First-principles data

- AlH2Br* → AlHBr* + H* on Mo(110): harmonic transition-state theory on rev-vdW-DF2 (remark: this method missed its lab check on barriers) log10 of the forward rate constant in s⁻¹ (200 °C) 12.7, log10 of the forward rate constant in s⁻¹ (300 °C) 12.8, log10 of the forward rate constant in s⁻¹ (400 °C) 12.8, log10 of the reaction probability per collision from the gas (300 °C) 0.0
- cyclo[C(CH3)CH2CH2CH2CH]* → cyclo[C(CH3)CH2CH2CHCH]* + H* on Al/Sc-terminated Al3Sc(111): harmonic transition-state theory on rev-vdW-DF2 (remark: this method missed its lab check on barriers) log10 of the forward rate constant in s⁻¹ (200 °C) 6.7, log10 of the forward rate constant in s⁻¹ (300 °C) 7.6, log10 of the forward rate constant in s⁻¹ (400 °C) 8.2, log10 of the backward rate constant in s⁻¹ (300 °C, per site at unit coverages) 6.1, log10 of the reaction probability per collision from the gas (300 °C) -3.7
- SiFI(ads) → SiI(ads) + F(ads) on C54-TiSi2(131) (Si/Ti termination, a < b < c): harmonic transition-state theory on optB88-vdW//rev-vdW-DF2 (remark: the same calculation in rev-vdW-DF2 missed its lab check on barriers) log10 of the forward rate constant in s⁻¹ (200 °C) 11.6, log10 of the forward rate constant in s⁻¹ (300 °C) 11.9, log10 of the forward rate constant in s⁻¹ (400 °C) 12.0
- the reaction RuF5* + H* → RuF4* + HF* on Ru(0001): harmonic transition-state theory on optB88-vdW//rev-vdW-DF2 (remark: the same calculation in rev-vdW-DF2 missed its lab check on barriers; probably too high; only an estimate, as no saddle converged) log10 of the forward rate constant in s⁻¹ (200 °C, per site at unit coverages) -0.8, log10 of the forward rate constant in s⁻¹ (300 °C, per site at unit coverages) 1.7, log10 of the forward rate constant in s⁻¹ (400 °C, per site at unit coverages) 3.5, log10 of the backward rate constant in s⁻¹ (300 °C, per site at unit coverages) 3.2
- reaction Co(iPr-amd)2* → Co(CH3CH(CH3)NC(CH2)NCH(CH3)CH3)(iPr-amd)* + H* on Si-terminated CoSi2(111) precovered with 5.4 Cl per nm², 1.49 nm² cell, iPr-amd: N,N'-diisopropylacetamidinate: harmonic transition-state theory on RPBE//rev-vdW-DF2 (remark: includes a transfer of charge that depends on the cell, and is probably overstated; may be too fast, as any rise to the separated fragments isn't counted; may be bound too weakly, as this method favours another spin) log10 of the forward rate constant in s⁻¹ (200 °C) -8.5, log10 of the forward rate constant in s⁻¹ (300 °C) -4.9, log10 of the forward rate constant in s⁻¹ (400 °C) -2.4
- *CHOH → *HCO + *H on the Al/Co-terminated CoAl(110) facet: harmonic transition-state theory on optB88-vdW//rev-vdW-DF2 (remark: the same calculation in rev-vdW-DF2 missed its lab check on barriers) log10 of the forward rate constant in s⁻¹ (200 °C) 8.9, log10 of the forward rate constant in s⁻¹ (300 °C) 9.8, log10 of the forward rate constant in s⁻¹ (400 °C) 10.4, log10 of the backward rate constant in s⁻¹ (300 °C, per site at unit coverages) -0.8
- the reaction AlH2(Cp)* → AlH(Cp)* + H* on Al-terminated γ-TiAl(110): harmonic transition-state theory on r2SCAN+rVV10//rev-vdW-DF2 (remark: the same calculation in rev-vdW-DF2 missed its lab check on barriers; a bond is so stretched that an adsorbate may be little more than its pieces; the saddle has no imaginary mode on a rigid slab; the path may not begin at the reactant's pose; the slab's lower magnetic state isn't used) log10 of the forward rate constant in s⁻¹ (200 °C) 10.5, log10 of the forward rate constant in s⁻¹ (300 °C) 10.9, log10 of the forward rate constant in s⁻¹ (400 °C) 11.2
- reaction CH3C(CH)O* + O* → CH3C(C)O* + OH* on the Rh(111) surface: harmonic transition-state theory on RPBE//rev-vdW-DF2 log10 of the forward rate constant in s⁻¹ (200 °C, per site at unit coverages) -2.9, log10 of the forward rate constant in s⁻¹ (300 °C, per site at unit coverages) -0.1, log10 of the forward rate constant in s⁻¹ (400 °C, per site at unit coverages) 1.8, log10 of the backward rate constant in s⁻¹ (300 °C, per site at unit coverages) 3.5
- the reaction SiF2N(CH3)2* → N(CH3)2* + SiF2* on Si-terminated tetragonal MoSi2(112): harmonic transition-state theory on RPBE//rev-vdW-DF2 log10 of the forward rate constant in s⁻¹ (200 °C) 7.3, log10 of the forward rate constant in s⁻¹ (300 °C) 8.3, log10 of the forward rate constant in s⁻¹ (400 °C) 9.0, log10 of the backward rate constant in s⁻¹ (300 °C, per site at unit coverages) 7.8
- SiH2N(CH3)2* → N(CH3)2* + SiH2* on Si-terminated tetragonal WSi2(112): harmonic transition-state theory on r2SCAN+rVV10//rev-vdW-DF2 (remark: the same calculation in rev-vdW-DF2 missed its lab check on barriers) log10 of the forward rate constant in s⁻¹ (200 °C) 8.2, log10 of the forward rate constant in s⁻¹ (300 °C) 9.0, log10 of the forward rate constant in s⁻¹ (400 °C) 9.6, log10 of the backward rate constant in s⁻¹ (300 °C, per site at unit coverages) 7.3
- decomposition of adsorbed W(CH3)3(CH) to adsorbed W(CH3)2(CH) and adsorbed CH3 on the W(110) surface: harmonic transition-state theory on r2SCAN+rVV10//rev-vdW-DF2 (remark: the same calculation in rev-vdW-DF2 missed its lab check on barriers) log10 of the forward rate constant in s⁻¹ (200 °C) 10.9, log10 of the forward rate constant in s⁻¹ (300 °C) 11.3, log10 of the forward rate constant in s⁻¹ (400 °C) 11.5, log10 of the backward rate constant in s⁻¹ (300 °C, per site at unit coverages) 3.4
- the reaction CH3NH2* → CH2NH2* + H* on Al-terminated θ-CuAl2(001): harmonic transition-state theory on optB88-vdW//rev-vdW-DF2 (remark: the same calculation in rev-vdW-DF2 missed its lab check on barriers) log10 of the forward rate constant in s⁻¹ (200 °C) -3.1, log10 of the forward rate constant in s⁻¹ (300 °C) -0.4, log10 of the forward rate constant in s⁻¹ (400 °C) 1.5, log10 of the backward rate constant in s⁻¹ (300 °C, per site at unit coverages) 0.9, log10 of the reaction probability per collision from the gas (300 °C) -7.6
- cyclo[C(CH3)(SiCl3)CHCHCHCH]* → MeCp* + SiCl3* on Si-terminated PtSi(011) (b < a < c): harmonic transition-state theory on rev-vdW-DF2 (remark: this method missed its lab check on barriers; further bonds break past the saddle) log10 of the forward rate constant in s⁻¹ (200 °C) -6.5, log10 of the forward rate constant in s⁻¹ (300 °C) -2.8, log10 of the forward rate constant in s⁻¹ (400 °C) -0.3, log10 of the backward rate constant in s⁻¹ (300 °C, per site at unit coverages) -9.5, log10 of the reaction probability per collision from the gas (300 °C) -6.6
- CH3C(N)(O)N* → CH3C(N)N* + O* on Cu(111): harmonic transition-state theory on rev-vdW-DF2 (remark: this method missed its lab check on barriers) log10 of the forward rate constant in s⁻¹ (200 °C) 11.6, log10 of the forward rate constant in s⁻¹ (300 °C) 11.9, log10 of the forward rate constant in s⁻¹ (400 °C) 12.1, log10 of the backward rate constant in s⁻¹ (300 °C, per site at unit coverages) 0.5
- H2O* → OH* + H* on O-precovered, Al-terminated RuAl(100) (20.5 O/nm²), 1.07 nm² of surface per periodic cell: harmonic transition-state theory on optB88-vdW//rev-vdW-DF2 (remark: the same calculation in rev-vdW-DF2 missed its lab check on clean surfaces' barriers; the surface itself rearranges; the layer has a lower arrangement that the search missed; the barrier may be too high, as the path starts above the reactants' lowest state; the layer rearranges into a higher form than its reference, and a lower one may exist; may include a further rebuilding of the surface) log10 of the forward rate constant in s⁻¹ (200 °C) -7.3, log10 of the forward rate constant in s⁻¹ (300 °C) -3.7, log10 of the forward rate constant in s⁻¹ (400 °C) -1.2
- reaction Ni(CH3CH(CH3)NC(CH3)NC(CH3)CH3)* → Ni* + CH3CH(CH3)NC(CH3)NC(CH3)CH3* on Ni-terminated δ-Ni2Si(100) (axes b < a < c): harmonic transition-state theory on optB88-vdW//rev-vdW-DF2 (remark: the same calculation in rev-vdW-DF2 missed its lab check on barriers) log10 of the forward rate constant in s⁻¹ (200 °C) 9.8, log10 of the forward rate constant in s⁻¹ (300 °C) 10.3, log10 of the forward rate constant in s⁻¹ (400 °C) 10.6, log10 of the backward rate constant in s⁻¹ (300 °C, per site at unit coverages) 11.0
- SiH2Cl2_ads → SiH2Cl_ads + Cl_ads on silicon-terminated TaSi2(10-12): harmonic transition-state theory on optB88-vdW//rev-vdW-DF2 (remark: the same calculation in rev-vdW-DF2 missed its lab check on barriers) log10 of the forward rate constant in s⁻¹ (200 °C) 9.5, log10 of the forward rate constant in s⁻¹ (300 °C) 10.0, log10 of the forward rate constant in s⁻¹ (400 °C) 10.4, log10 of the backward rate constant in s⁻¹ (300 °C, per site at unit coverages) 5.4, log10 of the reaction probability per collision from the gas (300 °C) -0.7
- *SiFN(CH3)2 → *SiN(CH3)2 + *F on the Ni/Si-terminated NiSi(111) facet: harmonic transition-state theory on optB88-vdW//rev-vdW-DF2 (remark: the same calculation in rev-vdW-DF2 missed its lab check on barriers; the surface itself rearranges) log10 of the forward rate constant in s⁻¹ (200 °C) 4.2, log10 of the forward rate constant in s⁻¹ (300 °C) 5.9, log10 of the forward rate constant in s⁻¹ (400 °C) 7.0
- decomposition of adsorbed CF3C(O)2CHC(CF3)O to adsorbed CHC(CF3)O and adsorbed CF3C(O)O on the Ir(111) surface: harmonic transition-state theory on RPBE//rev-vdW-DF2 log10 of the forward rate constant in s⁻¹ (200 °C) 12.1, log10 of the forward rate constant in s⁻¹ (300 °C) 12.3, log10 of the forward rate constant in s⁻¹ (400 °C) 12.4, log10 of the backward rate constant in s⁻¹ (300 °C, per site at unit coverages) -1.0
- the reaction Ru(dmbd)* → Ru(CH3C(CH2)C(CH2)CH2)* + H* on Ru/Si-terminated CsCl-type RuSi(110), dmbd: 2,3-dimethylbutadiene: harmonic transition-state theory on optB88-vdW//rev-vdW-DF2 (remark: the same calculation in rev-vdW-DF2 missed its lab check on barriers; the barrier may be too low, as DFT didn't follow the whole path) log10 of the forward rate constant in s⁻¹ (200 °C) 1.7, log10 of the forward rate constant in s⁻¹ (300 °C) 3.6, log10 of the forward rate constant in s⁻¹ (400 °C) 5.0, log10 of the backward rate constant in s⁻¹ (300 °C, per site at unit coverages) 7.9
- the reaction Al(N(CH3)2)3* + Ni(tmeda)Cl2* → Al(N(CH3)2)3Cl* + Ni(tmeda)Cl* on Al/Ni-terminated NiAl(110), tmeda: tetramethylethylenediamine: harmonic transition-state theory on RPBE//rev-vdW-DF2 (remark: only an estimate, as no saddle converged) log10 of the forward rate constant in s⁻¹ (200 °C, per site at unit coverages) 2.1, log10 of the forward rate constant in s⁻¹ (300 °C, per site at unit coverages) 3.8, log10 of the forward rate constant in s⁻¹ (400 °C, per site at unit coverages) 5.1, log10 of the backward rate constant in s⁻¹ (300 °C, per site at unit coverages) 4.4
- reaction Ni(CH2CHCH2)(Cp)* + O* → Ni(cyclo[CCHCHCHCH])(CH2CHCH2)* + OH* on Ni(111): harmonic transition-state theory on optB88-vdW//rev-vdW-DF2 (remark: the same calculation in rev-vdW-DF2 missed its lab check on barriers; a lower minimum lies just before the saddle) log10 of the forward rate constant in s⁻¹ (200 °C, per site at unit coverages) 3.0, log10 of the forward rate constant in s⁻¹ (300 °C, per site at unit coverages) 4.7, log10 of the forward rate constant in s⁻¹ (400 °C, per site at unit coverages) 6.0
- Ta(NH)Br* → Ta(HBr)N* on the N-terminated ε-TaN(10-11) surface: harmonic transition-state theory on r2SCAN+rVV10//rev-vdW-DF2 (remark: the same calculation in rev-vdW-DF2 missed its lab check on barriers) log10 of the forward rate constant in s⁻¹ (200 °C) -17.4, log10 of the forward rate constant in s⁻¹ (300 °C) -12.0, log10 of the forward rate constant in s⁻¹ (400 °C) -8.2, log10 of the backward rate constant in s⁻¹ (300 °C) 8.6